DFT results

Q: What does r²SCAN give for the (010) face of MgCdSSe (No. 8) (6.3 Å film)?
A: The electron affinity χ is 3.43 eV.

Q: What does HISS give for La2PtNiZn4 (No. 38)?
A: The calculated E_gap is 0.00 eV.

Task: estimate the PBEsol result for a neutral cadmium antisite on the gallium site (CdGa) in CuCd2GaS4 (No. 8) (32-atom cell) (remark: doubtful).
Answer: total magnetic moment per cell 0.167 μ_B and largest local spin magnetic moment μ_spin 0.041 μ_B

Task: estimate the r²SCAN result for a neutral missing arsenic atom (VAs) (site 2 of 6) in In2GaAl3As6 (No. 156) (36-atom cell).
Answer: mean outward displacement of first-shell atoms from the defect site -0.313 angstrom and largest displacement magnitude among host-lattice atoms 0.446 angstrom

Task: estimate the LDA result for Zn substituting for Si in HfWSi (Pnma) (1 in 8).
Answer: DOS within ~0.4 eV of EF 0.331 states/eV per atom

Task: estimate the PBEsol result for substitutional titanium on the scandium site (TiSc) (12-fold site) in Sc6RhAs2 (No. 157) (1 in 18).
Answer: ΔE_sub 0.20 eV

As measured, Bi4Te2S (joséite-B, R-3m) has a density of 8.39 g/cm³ (calculated from measured cell, X-ray cell).
Task: estimate the r²SCAN+D3(BJ) result for Bi4Te2S (No. 12).
Answer: lattice parameter along the a axis 7.513 angstrom, b-axis length 4.343 angstrom, lattice parameter c 14.26 angstrom, ρ 8.145 g/cc, average nearest-neighbor distance ⟨dNN⟩ 3.024 angstrom and average bond length from Te to its 3 closest atoms 3.051 angstrom

Task: estimate the PBEsol result for Mg4PdPtCu6 (No. 166).
Answer: DOS within ~0.4 eV of EF 0.322 states/eV per atom

Task: estimate the r²SCAN+D4 result for the (010) face of LuSeO3F (No. 11) (6.9 Å film).
Answer: ionization energy 6.95 eV

Q: What does vdW-DF-cx give for a neutral Zr-on-Ti antisite in ZrTi2PdO (I4/mcm) (30-atom cell)?
A: The DOS within ~0.4 eV of EF is 0.794 states/eV per atom.

Q: What does PBEsol give for BaPd2Ge (No. 166)?
A: The K0 is 68 GPa.

Task: estimate the WC result for the (100) face of ZrNbNO3 (No. 4) (5.0 Å film).
Answer: electron affinity χ 4.40 eV

Task: estimate the r²SCAN result for substitutional beryllium on the iridium site (BeIr) in IrGe4 (No. 152) (1 in 6).
Answer: ΔE_sub 3.28 eV

Task: estimate the SOGGA11 result for Mn2PtCu (No. 22) (remark: not the ground state).
Answer: DOS within ~0.4 eV of EF 0.725 states/eV per atom, degree of spin polarisation around EF -17.30 % and largest local spin magnetic moment μ_spin 3.634 μ_B

Task: estimate the r²SCAN result for a neutral missing indium atom (VIn) in ordered Mg3In0.5Al0.5 (No. 123) (32-atom cell).
Answer: mean outward displacement of first-shell atoms from the defect site 0.008 angstrom and largest displacement magnitude among host-lattice atoms 0.021 angstrom

Q: What does PBEsol give for the (001) face of Gd2SCl4 (No. 15) (3.4 Å film)?
A: The average nearest-neighbor distance ⟨dNN⟩ is 2.594 angstrom, the film thickness (nucleus to nucleus) is 3.459 angstrom and the shortest interatomic contact is 2.526 angstrom.